Computed values

Compound & Space group & System & Functional & Remark & Volume [Å³ per atom] \\
\hline
Ni₂PtFe & P4/mmm, tetragonal & - & GGA-PBEsol & - & 12.0 \\
RhCu₈ & I4/mmm, tetragonal & - & r²SCAN & - & 11.8 \\
CaMg2Al6C6 & P-31m & - & PET-MAD-S 1.6 (machine-learned potential) & - & 12.0 \\
Y₄HfZrZn₆ & C2/m, monoclinic & - & GGA-PBEsol & - & 20.2 \\
Ba₃GeO₅ & P4̄3m, cubic & - & r²SCAN & - & 19.2 \\
Pb₂CdSn₃Te₆ & C2/m, monoclinic & - & GGA-PBEsol & - & 31.2 \\
Ga₂B₂N₃Sb & R3m, rhombohedral & - & r²SCAN & - & 11.8 \\
Cs₃ClBr₂ & Immm, orthorhombic & - & MACE-MPA-0 (machine-learned potential) & - & 47.5 \\
TiRh₂In & Fm3̄m, cubic & - & PBEsol+D3(BJ)-ATM & - & 14.9 \\
ScTiZn & P4/nmm, tetragonal & - & GGA-PBEsol & - & 17.7 \\
Hg5S2Se2Te & Imm2 & - & PET-MAD-S 1.6 (machine-learned potential) & - & 29.3 \\
BaCuYSe₃ & P2₁/m, monoclinic & - & GGA-PBEsol & - & 26.0 \\
SrCaPtCu & F4̄3m, cubic & - & r²SCAN & - & 23.3 \\
MgNi2AuN & P4/mmm & - & GGA-PBEsol & - & 11.9 \\
Pb₅Ge₂S₅Se₂ & R3m, rhombohedral & - & HSE06 & - & 25.6 \\
CdHg₆Te₇ & R3m, rhombohedral & - & HSE06 & - & 35.3 \\
BaMg₃Se₄ & P6₃/mmc, hexagonal & - & GGA-PBEsol & - & 23.3 \\
TiIn & Pmma, orthorhombic & - & TM & - & 18.8 \\
InGaAlBAs₄ & I4̄, tetragonal & - & r²SCAN & - & 21.4 \\
Rb2InScS4 & P2/m & - & GGA-PBEsol & - & 24.2 \\
ZrSnTe₄ & P3m1, trigonal & - & HSE06+D3(BJ) & - & 29.3 \\
RbK₂P & Fm3̄m, cubic & - & GGA-PBEsol & - & 30.9 \\
VAu₅ & P2/m, monoclinic & biaxially strained by +1.5% in the (001) plane & HSE06 & - & 17.6 \\
ordered W₀.₃₇₅Mo₀.₆₂₅ & Im3̄m, cubic & - & r²SCAN & - & 15.7 \\
Sn₃SSe₅ & P3m1, trigonal & - & r²SCAN+D3(BJ) & - & 25.7 \\
CaIrSn & P4/nmm & at 1.5 GPa & PET-OMAD-S (machine-learned potential) & - & 21.9 \\
Ga2AsSb & Cm & - & r²SCAN+D4 & - & 25.3 \\
MnFeAgAl3 & I4/mmm & - & HSE06 & doubtful & 14.7 \\
TiCuAl2 & I-4m2 & - & HSE06 & - & 14.9 \\
ordered Sc₀.₈Al₀.₂N & Immm, orthorhombic & - & r²SCAN & - & 10.9 \\
BFCl₂ & Cmcm, orthorhombic & at a pressure of 3 GPa & rVV10 & - & 17.8 \\
Re₂CoAl₃ & P4/mmm, tetragonal & - & HISS & - & 12.9 \\